First-principles data

formula  case  theory  remark  log10 of the rate constant of crossing the barrier in s⁻¹ (25 °C)  log10 of the rate constant of crossing the barrier in s⁻¹ (250 °C)  log10 of the rate constant of crossing the barrier in s⁻¹ (600 °C)
Si(111) with every top Si atom bearing a single F  etch step (*Si)SiF3 + *Si-F → *Si + *Si + SiF4(g) (SiF4 leaving, with a neighbour's F; once the site has reacted with 2 F2), cell area 1.15 nm²  transition-state theory on r2SCAN+rVV10  this method missed its lab check on barriers; an adsorbed atom starts beneath the surface  -3.7  3.6  7.5